DFT results

Calculations on the Ge_La–Zr_La pair in hexagonal La2O3 [P-3m1] (charge -2, atom: Ge with 3 O at 1.99 to 2.58 Å and 1 La at 3.19 Å, part of the defect) with HSE06 ΔSCF on r2SCAN geometries (remark: such values missed their lab check) yield a Ge 2p XPS chemical shift vs. Ge on the La site (q = +1) of -2.86 eV.
Calculations on the Ge_Al–Mg_Al pair in AlN (charge 0, atom: Ge with 4 N at 1.83 to 1.89 Å, part of the defect) with HSE06 ΔSCF on r2SCAN geometries (remark: such values missed their lab check) yield a Ge 2p XPS chemical shift vs. Ge on the Al site (q = +1) of -0.60 eV.
Calculations on a Ge atom (bonded to 1 O at 1.86 Å, 1 Cl at 2.11 Å and 2 Ge at 2.45 to 2.49 Å; bonded to the added Cl; 0.8 Å into the Ge from the interface) at a Ge dangling bond (backed by two Ge and one O) with added Cl (charge 0; 0.1 Å into the amorphous HfO2 from the interface) in a stack of (001)Ge/HfO2 structure with HSE06 ΔSCF (remark: atoms' shifts narrowly missed their lab check; one small model of the interface) yield a ΔEB(Ge 2p) referenced to the mean EB inside the Ge without the defect of 1.13 eV.
With HSE06 ΔSCF on r2SCAN geometries, we obtain for the As_Ge–Sn_Ge pair in Ge (at the measured lattice, charge +1, atom: Ge with 3 Ge at 2.45 to 2.46 Å and 1 As at 2.48 Å, 2.5 Å from the defect) (remark: such values missed their lab check; one k-point can split like atoms by about 0.3 eV) an EB(Ge 2p) − EB(Ge 2p, perfect crystal) of 0.56 eV.